Calculated properties

Compound; System; Method; Remark; Result
C dangling bond (backed by three Si, a C adatom on the hollow site) with added H near the interface of SiO2 on the polar faces of 4H-SiC (model 3); 0.4 Å into the amorphous SiO2 from interface 1, the Si face (0001) of 4H-SiC against SiO2; HSE06; "one site in one model; a lower structure may be missing; this method missed its lab check"; passivation reaction energy referenced to H2 molecules, with the Fermi level at midgap of 4H-SiC (negative = exothermic) -2.46 eV
O-site N with added H close to the a-Al2O3/a-InGaZnO4 interface; depth in a-InGaZnO4 = 6.6 Å, relative to interface 2; r²SCAN; "one site in one model; includes a wider rearrangement of the stack; an unsure charge correction; the passivant doesn't stay bonded at the defect; its depth differs with its charge; not checked against measurements"; defect passivation energy, H2 molecule reference, mid-gap Fermi level of amorphous InGaZnO4 (negative = energy released) -1.66 eV